compound & space group & case & functional & remark & result & lab value \\
\hline
Ba3Nb2O15Sr2Ta2 & #156 & - & vdW-DF & doubtful: it includes the strain energy of another functional's geometry & E_form -3.23 eV/atom & - \\
MgSb2 & #11 & (010) facet, film thickness 10.1 Å & optB88-vdW & doubtful: it includes the strain energy of another functional's geometry & surface energy σ 0.56 J m⁻² & - \\
RuCo5 & C2/m & (100) surface, 6.1 Å film & DFT (PBEsol) & - & magnetic moment per atom 1.45 μ_B/atom & - \\
CdO2Zn & #156 & (11-20) facet, film thickness 8.4 Å & DFT (PBEsol) & - & computed band gap Eg 0.75 eV & - \\
In & #220 & (001) facet, film thickness 9.0 Å & DFT (PBEsol) & - & WF 3.91 eV & In (phase not stated): work function 4.12 eV (polycrystal or average over low-index faces) \\
S3Se7Sn5 & #8 & two-dimensional crystal, 1L & HSE06@PBE & - & computed min. direct gap 1.498 eV & - \\
In4P2AsSb & P1 & Te substituting for Sb, 1 in 4 & PET-OMat-S (machine-learned potential) & - & substitutional energy -0.53 eV & - \\
RuCoAl2 & P21 & (001) surface, 4.7 Å film & MACE-MPA-0 (machine-learned potential) & - & surface energy σ 1.72 J m⁻² & - \\